{"formula": "RuIrO₃", "sg": "No. 11", "xc": "r2SCAN meta-GGA", "remark": "the magnetic order is undecided", "magnetic moment [μB per atom]": 0.05}
{"formula": "CuMgAlTe₃", "sg": "No. 9", "xc": "r2SCAN+rVV10", "magnetic moment [μB per atom]": 0.00}
{"formula": "Be₂O(NO₃)₂", "sg": "No. 205", "xc": "HSE06 hybrid DFT", "magnetic moment [μB per atom]": 0.00}
{"formula": "CaHf(BH₄)₆", "sg": "No. 202", "xc": "r2SCANh", "magnetic moment [μB per atom]": 0.00}
{"formula": "PbNi2TiO6", "sg": "R3", "xc": "r2SCAN+U", "magnetic moment [μB per atom]": 0.00}
{"formula": "SrAl₃Ge₂", "sg": "No. 10", "xc": "r2SCAN meta-GGA", "magnetic moment [μB per atom]": 0.00}
{"formula": "Sc2RhSi2", "sg": "C2/m", "xc": "r2SCAN meta-GGA", "magnetic moment [μB per atom]": 0.00}
{"formula": "Li2TcI6", "sg": "P-31m", "xc": "r2SCAN meta-GGA", "magnetic moment [μB per atom]": 0.00}